Simulation summary

Crystal; Symmetry; System; Functional; Remark; Result
SrPtAl2; R-3m; (11-20) surface, 10.8 Å film; PBEsol; -; surface energy 1.24 J/m2
LaY2ScP4; P2/m; neutral Sc vacancy, 32-atom cell; HSE06; -; density of states within about 0.4 eV of the Fermi level 0.279 states/eV per atom
Ge2 Ni2 Zr1 (100) surface; I4/mmm; 3.8 Å film; BEEF-vdW; -; density of states within about 0.2 eV of the Fermi level 0.809 states/eV per atom
HfTiIr4Zn2; P4/mmm; neutral Ti-on-Ir antisite, 32-atom cell, from the pure elements; optB88-vdW; doubtful: it includes the strain energy of another functional's geometry; formation energy 1.56 eV